Calculated properties

Q: What does RPBE ΔSCF on r2SCAN+rVV10 geometries give for a surface Ir atom (bonded to 9 Ir, and to C of the adsorbate; 0.1 Å above the adsorbate-free surface's top heavy atom) beside reacted MgCp2 (split into C5H5Mg (on Ir) and C5H5 (on Ir)) on bare Ir(111) slab (adsorbed at an areal density of 0.98/nm²) (remark: its lab check passed, but had no case like this; other products may be lower)?
A: The Ir 4f7/2 binding energy (referenced to the Fermi level, calibrated to one measured line) is 60.52 eV and the ΔEB(Ir 4f7/2) relative to the substrate line is -0.29 eV.

Q: What does rev-vdW-DF2 give for the dissociation of adsorbed CH3OH into adsorbed CH3O and H on the Al/Ru-terminated RuAl(110) surface (remark: this method missed its lab check)?
A: The activation barrier relative to the adsorbed reactant is 0.53 eV and the transition-state level on the energy profile, with the gas-phase reactant as zero is -0.16 eV.

Q: What does r2SCAN+rVV10//rev-vdW-DF2 give for the reaction Cu(hfac)(vtms)* → Cu(hfac)* + vtms* on Al/Cu-terminated θ-CuAl2(101) (hfac: hexafluoroacetylacetonate, vtms: vinyltrimethylsilane, SiC5H12) (remark: this method puts whole depositions too far uphill)?
A: The reaction energy E_rxn, non-interacting separate adsorbates is -1.03 eV.

Task: estimate the HSE06 result for the point defect Ar_i in ordered ZnSe0.25S0.75 (P-43m, No. 215) (chemically ordered alloy).
Answer: nearest-neighbor Ar-Zn distance (charge state +2) 2.66 Å and nearest-neighbor Ar-Zn distance (charge state 0) 2.43 Å